- non-crystalline In–Ga–Zn oxide with [In]:[Ga]:[Zn] = 1:3:6, O atom (neighbours Zn at 1.86 Å (which has 3 O), Ga at 1.86 Å (4 O), Zn at 1.95 Å (4 O); 2.97 Å from the defect) at an O vacancy holding one H (charge +1; as H on metal; the missing O was bonded to 4 Zn; nearest metals Zn at 1.8 Å, Zn at 2.1 Å, Zn at 2.7 Å, Zn at 2.8 Å and Ga at 3.5 Å): HSE06 on r2SCAN geometries (remark: such values missed their lab check; a learned potential made the glass) quadrupole coupling C_Q of ¹⁷O 4.36 MHz, field-gradient asymmetry η 0.07
- amorphous gallium zinc oxide with an atomic Ga:Zn ratio of 5:1, O atom (bonded to 2 Ga and 1 Zn; 3.47 Å from the defect) at an O vacancy with one H 2.2 Å away (charge -1; as H on metal; the missing O was bonded to 2 Ga and 1 Zn; the metals nearest to the vacant site are Ga at 1.4 Å, Ga at 1.6 Å, Zn at 2.4 Å, Ga at 2.7 Å and Zn at 3.1 Å): LAK on r2SCAN geometries (remark: such values missed their lab check; a learned potential made the glass; metals trap two of the electrons; the sign means little, as η is near 1) quadrupole coupling C_Q of ¹⁷O 4.34 MHz
- amorphous indium zinc oxide with an atomic In:Zn ratio of 1:5, O atom (bonded to 4 Zn at 1.88 to 2.09 Å), defect-free quenched configuration #4: DFT (r2SCAN) (remark: such values missed their lab check; a learned potential made the glass) quadrupole coupling C_Q of ¹⁷O 3.12 MHz, field-gradient asymmetry η 0.71
- amorphous InGaZnO4 (cooled at 270 K/ps), O atom (bonded to 1 In and 3 Zn; 3.48 Å from the defect) at two interstitial H from a split H2 (charge 0; as one H on metal and a hydroxyl; the metals nearest to either H are Zn at 1.7 Å, In at 2.1 Å, Zn at 2.5 Å, Zn at 2.5 Å and In at 2.7 Å): LAK on r2SCAN geometries (remark: such values missed their lab check; a learned potential made the glass) quadrupole coupling C_Q of ¹⁷O 1.41 MHz
- amorphous Ga$_{2}$O$_{3}$ (a-Ga$_{2}$O$_{3}$), O atom (bonded to 3 Ga at 1.89 to 2.07 Å), defect-free quenched configuration #6: HSE06 on r2SCAN geometries (remark: such values missed their lab check; a learned potential made the glass) quadrupole coupling C_Q of ¹⁷O 4.66 MHz
- non-crystalline In–Ga–Zn oxide with [In]:[Ga]:[Zn] = 3:1:1, O atom (bonded to 4 In; 3.86 Å from the defect) at an O vacancy holding one H (charge +1; as H on metal; the missing O was bonded to 1 In and 2 Ga; nearest metals Ga at 1.9 Å, Ga at 2.2 Å, In at 2.8 Å, In at 3.4 Å and In at 3.5 Å): LAK on r2SCAN geometries (remark: such values missed their lab check; a learned potential made the glass) quadrupole coupling C_Q of ¹⁷O 1.88 MHz
- non-crystalline In–Ga–Zn oxide with [In]:[Ga]:[Zn] = 2:3:1, O atom (bonded to 1 In and 3 Ga; 3.82 Å from the defect) at an O vacancy (charge +2; the missing O was bonded to 1 In and 2 Ga; nearest metals Ga at 2.2 Å, In at 2.2 Å, Ga at 2.8 Å, Zn at 3.0 Å and In at 3.1 Å): DFT (r2SCAN) (remark: such values missed their lab check; a learned potential made the glass) quadrupole coupling C_Q of ¹⁷O -2.44 MHz, field-gradient asymmetry η 0.61
- amorphous In-Ga oxide (In:Ga = 1:5), O atom (bonded to 1 In and 2 Ga at 1.86 to 2.08 Å), defect-free, quenched sample 6: HSE06 on r2SCAN geometries (remark: such values missed their lab check; a learned potential made the glass) quadrupole coupling C_Q of ¹⁷O 5.32 MHz
- amorphous gallium zinc oxide with an atomic Ga:Zn ratio of 1:1, O atom (bonded to 1 Ga and 2 Zn; to 2 Ga and 2 Zn without the defect; 3.09 Å from the defect) at interstitial H (charge -1; as a hydroxyl; nearest metals Zn at 2.4 Å, Zn at 2.4 Å, Zn at 2.5 Å, Zn at 2.6 Å and Ga at 2.7 Å): DFT (r2SCAN) (remark: such values missed their lab check; a learned potential made the glass; metals trap two of the electrons; includes a lasting rearrangement of the glass) quadrupole coupling C_Q of ¹⁷O -4.45 MHz, field-gradient asymmetry η 0.85
- amorphous In-Ga-Zn oxide (In:Ga:Zn = 1:4:1), O atom (bonded to 1 In, 2 Ga and 1 Zn; to 1 In, 1 Ga and 1 Zn without the defect; 2.57 Å from the defect) at interstitial H (charge -1; as H on metal; nearest metals Ga at 1.8 Å, In at 1.9 Å, Ga at 2.2 Å, Ga at 3.2 Å and Ga at 3.3 Å): HSE06 on r2SCAN geometries (remark: such values missed their lab check; a learned potential made the glass; usually not the lowest form at this charge; includes a lasting rearrangement of the glass) quadrupole coupling C_Q of ¹⁷O -3.02 MHz
- non-crystalline In–Ga–Zn oxide with [In]:[Ga]:[Zn] = 3:2:1, O atom (bonded to 2 In and 1 Zn; 3.59 Å from the defect) at an O vacancy (charge 0; the missing O was bonded to 1 In, 2 Ga and 1 Zn; nearest metals In at 1.6 Å, Ga at 1.6 Å, Ga at 2.7 Å, Zn at 3.1 Å and Ga at 3.2 Å): HSE06 on r2SCAN geometries (remark: such values missed their lab check; a learned potential made the glass; the structure isn't a minimum in HSE06) quadrupole coupling C_Q of ¹⁷O 5.16 MHz
- amorphous In-Ga-Zn oxide (In:Ga:Zn = 1:1:2), O atom (bonded to 1 In and 3 Zn; 2.98 Å from the defect) at an O vacancy holding two H (charge +2; as one H on metal and a hydroxyl; the missing O was bonded to 1 Ga and 2 Zn; nearest metals Ga at 1.9 Å, Zn at 2.0 Å, Zn at 2.5 Å, Ga at 3.3 Å and Zn at 3.4 Å): HSE06 on r2SCAN geometries (remark: such values missed their lab check; a learned potential made the glass; the sign means little, as η is near 1) quadrupole coupling C_Q of ¹⁷O -2.13 MHz
- amorphous indium gallium oxide with an atomic In:Ga ratio of 1:1, O atom (bonded to 1 In and 2 Ga; 2.58 Å from the defect) at interstitial H (charge -1; as H on metal; nearest metals Ga at 1.7 Å, Ga at 2.0 Å, In at 3.1 Å, In at 3.1 Å and In at 3.3 Å): DFT (r2SCAN) (remark: such values missed their lab check; a learned potential made the glass; usually not the lowest form at this charge) quadrupole coupling C_Q of ¹⁷O 5.25 MHz, field-gradient asymmetry η 0.41
- amorphous indium gallium oxide with an atomic In:Ga ratio of 2:1, O atom (bonded to 1 In and 2 Ga; 3.13 Å from the defect) at an O vacancy holding one H (charge +1; as H on metal; the missing O was bonded to 2 In and 1 Ga; nearest metals Ga at 1.9 Å, In at 2.1 Å, In at 2.4 Å, Ga at 3.0 Å and In at 3.1 Å): LAK on r2SCAN geometries (remark: such values missed their lab check; a learned potential made the glass) quadrupole coupling C_Q of ¹⁷O 4.96 MHz
- amorphous indium zinc oxide with an atomic In:Zn ratio of 5:1, O atom (bonded to 3 In; 2.61 Å from the defect) at interstitial H (charge +1; as a hydroxyl; nearest metals In at 2.6 Å, In at 2.7 Å, In at 2.7 Å, In at 2.8 Å and In at 2.8 Å): DFT (r2SCAN) (remark: such values missed their lab check; a learned potential made the glass) quadrupole coupling C_Q of ¹⁷O 4.74 MHz, field-gradient asymmetry η 0.69
- non-crystalline In–Ga–Zn oxide with [In]:[Ga]:[Zn] = 2:1:3, O atom (bonded to 3 In and 1 Zn; 3.45 Å from the defect) at interstitial H (charge +1; as a hydroxyl; nearest metals In at 2.7 Å, In at 2.8 Å, Zn at 2.8 Å, Zn at 2.8 Å and Ga at 3.1 Å): HSE06 on r2SCAN geometries (remark: such values missed their lab check; a learned potential made the glass; includes a lasting rearrangement of the glass) quadrupole coupling C_Q of ¹⁷O -0.37 MHz